r2SCAN gives tetragonal Ba2ScSnO6 in P4/mmm (P4/mmm configuration, 67% heteroatomic pairs) a DOS near E_F (about ±0.4 eV) of 0.724 states/eV per atom and a relative energy E_rel (reference: Fm-3m ordering) of 10.35 meV per atom.
r2SCAN predicts that Zn4SeTe2S in Cm (-0.8% uniaxial strain along [001]) has a volume of 24.6 Å³ per atom.
BEEF-vdW gives Cu4Ga in I-42m a formation energy of 0.19 eV per atom.
SevenNet-l3i5+D3(BJ) (machine-learned potential) gives orthorhombic ZnGeN2 (under uniaxial strain of +0.75% in the [100] direction) a ΔE vs. the undeformed cell of 0.469 meV per atom and a uniaxial stress (+ tensile, − compressive) of 1.749 GPa.
MACE-MPA-0+D3(BJ) (machine-learned potential) gives monoclinic CsKI2O6 in Pm (under biaxial strain of +1.5% in the (001) plane) a volume of 19.7 Å³ per atom.
TM predicts that PdZrF6 in R-3 (at 6 GPa) has a reflectance at 589 nm of 5.289 %, a 589 nm refractive index of 1.597, an optical extinction coefficient at a wavelength of 589 nm of 0.011, a 193 nm refractive index of 1.540 and an optical extinction coefficient at a wavelength of 193 nm of 0.163.
PET-OMat-S (machine-learned potential) gives K2TiBr4I2 in C2/m a minimum optical phonon frequency ω_min at the Γ point (imaginary modes negative) of -30.35 cm-1.
vdW-DF predicts that LuScTa2O8 in P2 (remark: doubtful: it includes the strain energy of another functional's geometry) has a formation energy of -3.53 eV per atom.
r²SCAN+D3(BJ)-ATM gives monoclinic Mg4S2I3Br in Cm (remark: without LO-TO splitting) a highest phonon wavenumber at q = 0 (without LO–TO splitting) of 335 cm-1.
r2SCAN predicts that PbGe3O8 in C2/m (+0.8% uniaxial strain along [010]) has a computed VBM–CBM gap of 0.91 eV.
M06-SX gives monoclinic AlInB8P6Sb4 in Pm (under uniaxial strain of +1% in the [010] direction) a computed minimum direct band gap of 1.019 eV.
rMS-RPBEl predicts that monoclinic ZrTiMoO6 in Cm has a largest local spin magnetic moment μ_spin of 1.600 μB.